Computed values

hybrid DFT (HSE06) predicts that the (110) face of yttrium scandium oxide (Y7ScO12) (#15) (top layer YO2, then Y2O2, from the bulk band edges) has an ionization potential of 5.98 eV.

r²SCAN with HSE06 band edges gives interstitial H in MgHgSi2P4 (I-4) a transition level ε(+/−) measured from the VBM of 1.54 eV and a transition level ε(+/−) measured down from the CBM of 0.66 eV.

hybrid DFT (HSE06) gives Nb on Ti's site in Ba4TiSb4 (P42/nmc) a transition level ε(+/0) measured from the VBM of 0.92 eV and a transition level ε(+/0) measured down from the CBM of 0.17 eV.

DFT (r2SCAN) predicts that the (010) surface of Sr3Al4O9 (P-1) (ending in Sr over O and, on the other side, ending in O over Al) has an average surface energy of 1.22 J/m², an energy of filled surface states above the top of the valence band of 0.51 eV, a depth of empty surface states below the conduction band minimum of 0.35 eV and an isotropic part of the mean tensile surface stress of -0.5 N/m.